DFT results

Compound; Case; Functional; Remark; Result
hydroxylated anatase TiO2(001), with 4.7 terminal OH per nm²; etch step *Ti + *OH + HBr(g) → *Ti-Br + H2O(g) (HBr turning OH into H2O), 1.28 nm² cell; HSE06-D3(BJ)//r²SCAN+rVV10; "not checked against measurements; a better way to the gas may need less"; desorption energy of the gaseous reaction product 1.88 eV
(0001) surface of β-Si3N4 covered by 6.0 NH2 and 6.0 NH per nm²; reaction N-H* + HfCp(NMe2)3 → N-Hf(C5H5)(NMe2)2* + HNMe2 (first ligand exchange), 1.50 nm² surface cell; RPBE//r²SCAN+rVV10; "not checked against measurements; includes a rearrangement after desorption"; energy cost of desorbing the gaseous product from the surface -1.76 eV
amorphous SiO2 surface with an OH density of 4.1 nm⁻²; etch step (*O)3Si(OH) + HF(g) + HF(g) → (*O)2SiF(OH) + *OH + HF(g) (HF breaking the Si-O back bond, with a second HF as the proton's relay), Si site, starting Si-O bonds (Å): 1.60, 1.63, 1.64, 1.64, cell 1.45 nm²; RPBE//r²SCAN+rVV10; "not checked against measurements; a better way to the gas may need less; one patch of a glass that a learned potential made; one site of one small amorphous model; the surface is metastable, as it has a lower form"; desorption energy of the gaseous reaction product 0.07 eV
Cl-terminated Si(001)-(2×1) under −1.5% in-plane strain; "reaction GeH4(g) + Cl* → H* + GeH3Cl(g) (exchange with a surface group; the two bonds swap partners) at a surface Si atom, 2.29 nm² surface cell"; RPBE//r²SCAN+rVV10; "not checked against measurements; includes a rearrangement after desorption"; energy cost of desorbing the gaseous product from the surface -1.14 eV
hydroxylated monoclinic HfO2(-111), with 2.3 terminal OH and 2.3 bridging OH per nm²; "reaction O-Hf(NEt2)3* + H2O → O-Hf(NEt2)2(OH)* + HNEt2 (co-reactant's ligand exchange; following O-H* + Hf(NEt2)4 → O-Hf(NEt2)3* + HNEt2; the grafted Hf is bonded to two O of the surface), 1.31 nm² cell"; r²SCAN+rVV10; "not checked against measurements; includes a rearrangement after desorption"; energy cost of desorbing the gaseous product from the surface -0.76 eV
Ru(0001) with 6.0×10¹⁴ cm⁻² Cl adsorbed on the terrace; etch step *RuCl2 + *Cl → RuCl3(g) (the Ru is an adatom, and takes Cl from the terrace), 1.01 nm² surface cell; r²SCAN+rVV10; "not checked against measurements; the open-shell product is less sure; the product is barely a minimum"; desorption energy of the gaseous reaction product 4.32 eV
Cl-covered Si(001)-2×1; "reaction PH3(g) + Cl* → PH2* + HCl(g) (exchange with a surface group; the two bonds swap partners) at a surface Ge atom next to Si, 2.36 nm² surface cell"; ωB97M-V//r²SCAN+rVV10 with a CCSD(T) cluster correction; "not checked against measurements; includes a rearrangement after desorption"; energy cost of desorbing the gaseous product from the surface -0.27 eV
hydroxylated α-Al2O3(0001) surface (15.3 bridging OH nm⁻²); reaction O-H* + RuCp2 → O-Ru(C5H5)* + CpH (first ligand exchange), 1.37 nm² surface cell; r²SCAN+rVV10; "not checked against measurements; includes a rearrangement after desorption"; energy cost of desorbing the gaseous product from the surface -0.83 eV